First-principles data

Q: What does DFT-HSE06 give for RuSrO4Cl (space group P-1, No. 2)?
A: The computed Eg (direct) is 1.64 eV.

Q: What does r2SCAN+rVV10 give for the potassium thallium iodide K4TlI5 (space group I4/m, No. 87)?
A: The distance to the convex hull is 4 meV/atom, the E_coh is 2.83 eV/atom, the calculated density is 3.86 g cm⁻³ and the spin-orbit-corrected formation energy per atom is -1.466 eV/atom.

Task: estimate the r2SCAN+rVV10 result for the Ba-Bi compound Ba2Bi (space group Pnma, No. 62).
Answer: ⟨V_Bader⟩(Ba) 35.8 Å³ and ⟨V_Bader⟩(Bi) 58.3 Å³

Q: What does r2SCAN+U give for the europium yttrium sulfide EuY2S4 (space group Pnma, No. 62)?
A: The average on-site plus induced spin moment μs per Eu is 6.97 μB.

Q: What does DFT-r2SCAN give for the strontium gadolinium oxide SrGd2O4 (space group Fd-3m, No. 227)?
A: The shear modulus of elasticity is 38.7 GPa, the Young's modulus (Y) is 104 GPa, the Poisson's ratio is 0.34, the calculated density is 6.36 g cm⁻³, the bulk modulus is 111 GPa and the universal elastic anisotropy index is 0.75.

Q: What does DFT-r2SCAN give for W2CeSi2C (space group P4/mmm, No. 123)?
A: The interband imaginary permittivity ε″ at 3 eV is 15 and the interband imaginary permittivity ε″ at 5 eV is 9.5.

Q: What does DFT-r2SCAN give for Y2Co2In (space group Immm)?
A: The plasma frequency is 3.33 eV, the root-mean-square Fermi velocity is 3.32 ×10⁵ m/s, the resistivity–mean free path product (ρλ) is 17.4 ×10⁻¹⁶ Ω m², the minimum plasma frequency is 3.10 eV, the largest principal value of ωp is 3.66 eV and the best-axis ρλ is 16.6 ×10⁻¹⁶ Ω m².

Task: estimate the r2SCAN shifted to the HSE06 gap result for PrPS (space group Pnma, No. 62).
Answer: na(589 nm) 3.42, refractive index along the b axis at 589 nm 3.61 and nc(589 nm) 3.11

Q: What does DFT-r2SCAN give for the Ta-Nb-Pd compound TaNbPd (space group P4/nmm, No. 129)?
A: The C11 is 275 GPa, the C12 is 179 GPa, the C13 is 154 GPa, the C33 is 285 GPa, the C44 is 62.0 GPa and the C66 is 85.5 GPa.

Q: What does DFT-r2SCAN give for the Sr-Pt-Al compound SrPt2Al5 (space group Immm, No. 71)?
A: The platinum 5d occupation number per atom is 9.1, the band center ε_5d − EF of occupied Pt states is -4.40 eV, the aluminum 3p occupation number per atom is 2.2 and the band center ε_3p − EF of occupied Al states is -3.50 eV.

Task: estimate the DFT-r2SCAN result for the lutetium osmium boride LuOs3B2 (space group P6/mmm, No. 191).
Answer: ε1 at 633 nm -8.3 and ε″(633 nm) 10

Task: estimate the DFT-r2SCAN result for the Sr-Pd-In compound SrPd4In6 (space group P-6m2, No. 187).
Answer: Vzz at the Sr nucleus -2.82 ×10²¹ V/m², η of the EFG at Sr 0.00, absolute value of the nuclear quadrupole coupling constant of strontium 20.8 MHz and highest nuclear quadrupole resonance frequency of strontium 3.47 MHz

Task: estimate the DFT-r2SCAN result for the Sc-Ir-Cu compound Sc6IrCu5 (space group Cmmm, No. 65).
Answer: intensity reflection coefficient at 450 nm 31 %, intensity reflection coefficient at 550 nm 40 %, intensity reflection coefficient at 633 nm 50 % and intensity reflection coefficient at 650 nm 51 %

Q: What does r2SCAN+rVV10 give for C22H30MgO10 (space group P-1, No. 2)?
A: The formation enthalpy is -0.47 eV/atom.

Q: What does DFT-r2SCAN give for the mercury palladium fluoride HgPd4F12 (space group I4/mmm, No. 139)?
A: The magnitude of ms(Pd) with SOC is 0.88 μB.

Q: What does DFT-r2SCAN give for Na4PdTi3S8 (space group Pm)?
A: The magnetisation μ0M is 0.048 T and the degree of spin polarisation at the Fermi energy is -10 %.

Q: What does DFT-HSE06 give for Hg2Br3F (space group C2/m, No. 12)?
A: The computed energy band gap is 3.25 eV.

Task: estimate the DFT-r2SCAN result for the La-Pd-Ga compound La2Pd9Ga (space group Cmmm, No. 65).
Answer: computed energy band gap 0.00 eV

Q: What does r2SCAN+rVV10 give for the Y-Sn-Bi compound Y5Sn2Bi2 (space group Cmce, No. 64)?
A: The C11 is 126 GPa, the C12 is 40.4 GPa, the C13 is 37.7 GPa, the C22 is 115 GPa, the C23 is 22.8 GPa and the C33 is 118 GPa.

Task: estimate the DFT-r2SCAN result for BaAu10In (space group Pmmm).
Answer: ε1 at 633 nm -7.4 and ε″(633 nm) 13

Q: What does DFT-r2SCAN give for the Y-Sc-Pd compound YScPd2 (space group P4/mmm, No. 123)?
A: The product of resistivity and electron mean free path along the least favourable axis is 8.90 ×10⁻¹⁶ Ω m².

Q: What does GW (G0W0 from r2SCAN) give for the zinc nickel oxide ZnNi4O5 (space group C2/m, No. 12)?
A: The computed Eg (direct) is 3.43 eV, the computed band gap with SOC is 3.34 eV, the quasiparticle residue at the top of the valence band is 0.71 and the quasiparticle weight at the conduction band minimum is 0.78.

Task: estimate the DFT-r2SCAN result for VRh2Pt (space group Ama2).
Answer: average imaginary part of the interband relative permittivity (800–2500 nm) 54

Q: What does r2SCAN+rVV10 give for CdI2-type silicon disulfide?
A: The silicon 3p occupation number per atom is 2.3, the sulfur 3p occupation number per atom is 4.5 and the band center ε_3p − E_VBM of occupied S states is -2.60 eV.